First-principles data

When Si2CGe (space group P3m1, No. 156) is calculated with DFT-LDA, the near-Fermi-level density of states (DOS, window half-width ≈ 0.2 eV) is 0.182 states/eV per atom. We ran optB88-vdW on a sheet of Janus PtSSe (space group P3m1) (4 layers) (remark: doubtful) and found that its near-Fermi-level density of states (DOS, window half-width ≈ 0.2 eV) is 0.145 states/eV per atom. We ran RPBE on FeCo (space group Cmmm, No. 65) and found that its near-Fermi-level density of states (DOS, window half-width ≈ 0.2 eV) is 0.790 states/eV per atom, its average Fermi velocity is 3.895 10⁵ m/s, its spin polarization around the Fermi energy is -63.19 % and its highest spin magnetic moment among all atomic sites is 2.628 Bohr magnetons. Experimentally, FeCo (CuZn type, Pm-3m) has an ordered moment of 3 μB (for Fe, ordered state). We ran r2SCAN meta-GGA on Ni2CoFe (space group Pmmm, No. 47) and found that its near-Fermi-level density of states (DOS, window half-width ≈ 0.2 eV) is 0.622 states/eV per atom, its average Fermi velocity is 4.111 10⁵ m/s, its spin polarization around the Fermi energy is -59.71 % and its highest spin magnetic moment among all atomic sites is 2.933 Bohr magnetons. When the (11-20) surface of IrCu (space group R-3m) (4.0 Å film) is calculated with r2SCAN meta-GGA, the near-Fermi-level density of states (DOS, window half-width ≈ 0.2 eV) is 0.960 states/eV per atom. When a (10-10)-oriented surface of Al5W (space group P6_322, No. 182) (12.8 Å film) is calculated with GGA-PBE, the near-Fermi-level density of states (DOS, window half-width ≈ 0.2 eV) is 0.350 states/eV per atom. When BaSi (barium monosilicide) (space group Cmcm, No. 63) is calculated with GGA-PBE, the near-Fermi-level density of states (DOS, window half-width ≈ 0.2 eV) is 0.326 states/eV per atom. We ran PW91 on a (110)-oriented surface of Al2CoRu (space group P4/mmm, No. 123) (6.2 Å film) and found that its near-Fermi-level density of states (DOS, window half-width ≈ 0.2 eV) is 1.050 states/eV per atom.